Simulation summary

Within r2SCAN+rVV10, a surface N atom (bonded to 2 H and Al, and to Si of the adsorbate; 0.1 Å above the adsorbate-free surface's top heavy atom) beside the adsorbed product of the step N-H* + SiCl4 → N-SiCl3* + HCl on AlN(10$\bar{1}$0) surface with every topmost Al capped by one NH$_2$ and every topmost N by one H (coverage 1.08 × 10¹⁴ cm⁻²) (remark: the product may have lower forms) is found to have a length of the N–H bond of 1.02 Å, a length of the N–Al bond of 1.93 Å and a nitrogen–silicon bond distance to the adsorbate of 1.98 Å.
the reaction Ru(C2H5)Cp(CO)2* → Ru(cyclo[CCHCHCHCH])(C2H5)(CO)2* + H* on Ru(10-15) precovered with 11.8 H per nm² (supercell area of 1.69 nm²) was studied in r2SCAN+rVV10//rev-vdW-DF2 (remark: the same calculation in rev-vdW-DF2 missed its lab check on clean surfaces' barriers; only an estimate, as no saddle converged), where its intrinsic activation energy of the surface step, from the adsorbed reactant equals 0.57 eV and its transition-state energy relative to the gas-phase reactant equals -2.02 eV.
diffusion of the interstitial O along the Σ11 (113)[1-10] symmetric tilt grain boundary in L12 Al3Sc was studied in RPBE (remark: not checked against measurements), where its E$_{seg}$ relative to the same defect in bulk Al$_3$Sc (negative = bound) equals -0.99 eV.
a shorted FeCAP made of (111)-oriented Pca21 Hf$_{0.5}$Zr$_{0.5}$O$_2$ and Ru(0001) electrodes (6 cation planes thick, ordered alloy, hcp Ru strained to fit the film, abrupt single-domain model, polarization counted from cubic fluorite, with In in place of all the outermost cations and 1/2 O removed for each outermost cation at its top interface, polarized away from the top interface) was studied in RPBE on r2SCAN+rVV10 geometries (remark: the same calculation in HSE06 missed its lab check), where its n-type SBH (polarization away from the interface) equals 2.44 eV, its E$_C$ − E$_F$ at the interface that the polarisation points towards equals 1.79 eV, its E$_F$ − E$_V$ at the interface that the polarisation points away from equals 1.64 eV and its hole Schottky barrier height with polarization pointing toward the interface equals 2.29 eV.
Within harmonic transition-state theory on RPBE//rev-vdW-DF2, the reaction Ir(acac)3* → Ir(CH$_3$C(O)CC(CH$_3$)O)(acac)2* + H* on Ir(111) precovered with 3.7 CO per nm² (1.61 nm² cell, acac: acetylacetonate) (remark: may be too fast, as any rise to the separated fragments isn't counted; the reactant is unbound in this method, so this means little) is found to have a log10 k$_{fwd}$ (s⁻¹) at 200 °C of 7.5, a log10 k$_{fwd}$ (s⁻¹) at 300 °C of 8.5 and a log10 k$_{fwd}$ (s⁻¹) at 400 °C of 9.3.
A surface Ga atom (bonded to 3 N, and to O of the adsorbate; 0.1 Å below the adsorbate-free surface's top heavy atom; one of 2 alike) beside reacted H2O2 (split into HO2 (on Ga) and H (on N)) on pristine GaN(10$\bar{1}$0) (coverage 1.01 × 10¹⁴ cm⁻²) was studied in r2SCAN on r2SCAN+rVV10 geometries (remark: other products may be lower), where its atoms-in-molecules (AIM) charge on Ga in the ground state equals 1.63 e, its final-state partial charge on Ga from Bader analysis, including the charge of the core hole equals 1.93 e and its difference between the highest and lowest initial-state Ga 2p3/2 shifts of like atoms equals 0.07 eV.
a vacuum-separated Hf$_{0.5}$Zr$_{0.5}$O$_2$ (100) slab containing 6 cation planes and constructed from the antipolar orthorhombic structure (space group Pbca) (indexed with a = 10.0 Å, b = 5.2 Å, c = 5.1 Å, alternating Hf/Zr layers, coverage of 2 HF per 27 Å² surface cell on each side) was studied in r2SCAN on r2SCAN+rVV10 geometries (remark: not checked against measurements; sensitive to the arrangement of H), where its absolute difference in E$_{vac}$ between the top and bottom surfaces equals 0.00 eV.
Within r2SCAN meta-GGA, Si diffusing by the vacancy mechanism in Mo$_3$Al (Pm$\bar{3}$n) (initial Si substitution on the Mo sublattice with an Mo vacancy, most stable pair places Si on an Al site, chemical-potential bounds set by the pure elements or zero vacancy formation energy, no other compounds considered) (remark: this method missed its lab check; an upper bound; diffusion in real samples may be far faster) is found to have an E$_a$ for diffusion, equilibrium c$_v$, Mo-rich of 4.94 eV and an E$_a$ for diffusion, equilibrium c$_v$, Al-rich of 4.60 eV.
Within r2SCAN-D4//ωB97X-D3(BJ), the gas-phase ion-pair formation e⁻ + Hf(SiCl3)(NMe2)3 → Hf(NMe2)3⁺ + SiCl3⁻ + e⁻ (remark: not checked against measurements) is found to have a 0 K thermochemical limit for the reaction of 5.89 eV.
Within harmonic transition-state theory on rev-vdW-DF2, Cu–CF$_3$C(O)CC(CF$_3$)O bond scission in Cu(CF$_3$C(O)CC(CF$_3$)O)* on the Al/Cu-terminated (101) surface of θ-CuAl$_2$, giving Cu* + CF$_3$C(O)CC(CF$_3$)O* (remark: this method missed its lab check on barriers; an earlier saddle may be higher) is found to have a log10 k$_{fwd}$ (s⁻¹) at 200 °C of 8.6, a log10 k$_{fwd}$ (s⁻¹) at 300 °C of 9.3, a log10 k$_{fwd}$ (s⁻¹) at 400 °C of 9.7 and a common logarithm of the rate constant of the back reaction in s⁻¹ per site, at 300 °C and unit coverages of 7.7.
Cr$_{Al}$ in α-alumina (charge +1, spin 1, about C1 symmetry, nucleus: Al with 6 O at 1.85 to 1.96 Å, 3.26 Å from the atom with the most spin, mean of 2 alike) was studied in PBEsol on HSE06 geometries, where its ²⁷Al quadrupolar coupling constant equals -1.62 MHz and its atomic spin population (Voronoi partitioning) equals 0.004 electrons.
Within LAK on r2SCAN geometries, an O atom (bonded to 2 In and 2 Zn; 2.78 Å from the defect) at interstitial H (charge -1; as H on metal; nearest metals Zn at 1.6 Å, In at 1.9 Å, Zn at 2.2 Å, In at 3.2 Å and In at 3.2 Å) in non-crystalline In-Zn oxide of metal composition In:Zn = 1:1 (remark: such values missed their lab check; a learned potential made the glass; usually not the lowest form at this charge; the sign means little, as η is near 1) is found to have a ¹⁷O QCC (C_Q) of 1.31 MHz.